DFT results

Compound	Case	Theory	Remark	Result
interstitial oxygen near the interface between amorphous HfO₂ and monolayer WSe₂	0.2 Å into the monolayer WSe2 from interface 1, bonded to 1 Hf + 1 Se at charge 0, bonded to 3 Hf at charge -2	HSE06+D3(BJ)	one site in one model; one charge is only metastable; the defect moves or rebonds away from this site; not converged with the cell's size; its depth differs with its charge; this method missed its lab check; includes rebonding	optical (-1 → -2) transition level above the monolayer WSe₂ VBM 1.38 eV; relaxation energy after the vertical transition from charge -1 to -2 2.67 eV; configuration coordinate displacement ΔQ for the -1/-2 transition 26.1 amu^½ Å
near-interface V_O, amorphous Al₂O₃ on 1L WSe₂	interface 2, depth 4.9 Å into a-Al₂O₃, 3 aluminum neighbors	HSE06+D3(BJ)	one site in one model; a metastable level; this method missed its lab check; includes rebonding	optical (+1 → 0) transition level above the monolayer WSe₂ VBM 2.04 eV; relaxation energy after the vertical transition from charge +1 to 0 1.45 eV; optical (0 → +1) transition level above the monolayer WSe₂ VBM -0.56 eV; relaxation energy after the vertical transition from charge 0 to +1 1.15 eV; configuration coordinate displacement ΔQ for the +1/0 transition 5.4 amu^½ Å